First-principles data

At the PBEsol on HSE06 geometries level, Ni(Si) in Si (charge +1, spin 1/2, about C3v symmetry, nucleus: Si with 1 Ni at 2.29 Å and 3 Si at 2.35 to 2.39 Å, 2.29 Å from the atom with the most spin, mean of 3 alike) (remark: sensitive to the k-mesh; rough, as it's sensitive to the k-mesh; the isotropic part lacks core polarization) shows a ²⁹Si isotropic hf coupling (A_xx + A_yy + A_zz)/3 of -8.38 MHz and an anisotropic ²⁹Si hyperfine constant b (A∥ = a + 2b) of -3.04 MHz.